First-principles data

Formula  Case  Functional  Remark  Largest change in d(W–O) from the free to the adsorbed molecule [angstrom]
WOCl$_4$ on bare CoSi$_2$(111) terminated by a Si-Co-Si trilayer  intact molecule, surface coverage 0.91 nm^-2  r²SCAN+rVV10  partly dissociated, with a bond stretched by over 18%; at best metastable, as a reacted form is lower in r2SCAN+rVV10  0.149